Calculated properties

## ordered Zn0.75Cd0.25 [Imm2, #44]
PBEsol results
avg. distance from Cd to its 12 NNs: 2.857 Å

## Sc3Cd2AgSn3 [Amm2]
PBEsol results
avg. distance from Cd to its 12 NNs: 3.150 Å